Simulation summary

| formula | symmetry | system | functional | result |
|---|---|---|---|---|
| Na2OsO4 | P-62m, no. 189 | - | DFT-HSE06 | electronic contribution to the dielectric constant 3.94; refractive index 1.98; birefringence δ 0.466; sub-gap reflectivity R 0.109; optical polarizability 9.71 Å³ per formula unit |
| Sc2VO5 | P1 | - | r²SCAN+U | averaged Sc self-IFC 241 N/m; averaged V self-IFC 431 N/m; averaged O self-IFC 215 N/m |
| HfPtAl | P-62m, no. 189 | - | PBEsol + SOC | λ_ep 0.65; relative contribution of the three lowest phonon branches to λ 57 %; critical temperature for superconductivity 1.9 K; anisotropic superconducting transition temperature 2.2 K; superconducting transition temperature from the McMillan formula 2.1 K; Allen-Dynes superconducting critical temperature 2.2 K |
| Mg3Al14O24 | Cm, no. 8 | - | DFT-r2SCAN | powder SHG coefficient 0.08 pm/V; d_max for E(2ω) ∥ E(ω) 0.13 pm/V; Miller's delta 0.012 pm/V |
| ZnIn2Se4 | I-4, no. 82 | negative charge carriers (e⁻) | HSE06 + SOC | Seebeck coefficient at 600 K and a carrier concentration of 1e+18 cm⁻³ -348 μV K⁻¹; Seebeck coefficient at 600 K and a carrier concentration of 1e+19 cm⁻³ -166 μV K⁻¹; Seebeck coefficient at 600 K and a carrier concentration of 1e+20 cm⁻³ -52 μV K⁻¹ |
| Ba5P4 | Cmce, no. 64 | - | r²SCAN and r²SCAN+rVV10 | highest polar longitudinal optical phonon frequency 250 cm-1 |
| ZnFeIrO6 | P-31c, no. 163 | - | r²SCAN+U | average phonon frequency of the Zn atoms 146 cm-1; average phonon frequency of the Fe atoms 264 cm-1; average phonon frequency of the Ir atoms 191 cm-1; average phonon frequency of the O atoms 440 cm-1 |
| Ti4N3 | Cmmm | - | DFT-r2SCAN | ρ (I ∥ a) at 300 K 29 μΩ·cm; resistivity ρ_b at T = 300 K 35 μΩ·cm; ρ_c(300 K) 27 μΩ·cm |